First-principles data

PBEsol on HSE06 geometries run on monoclinic ZrO2 (P21/c), N on O's site next to Si on Zr's site, charge +2, spin 1/2, on the O site with 3 Zr at a mean 2.09 Å, about C1 symmetry, nucleus: Zr with 7 O at 2.04 to 2.33 Å, 4.4 Å from the atom with the most spin finished: ⁹¹Zr quadrupole coupling constant C_Q = -33.2 MHz, ∫(ρ↑ − ρ↓) dV over the atom's Voronoi cell = 0.005 electrons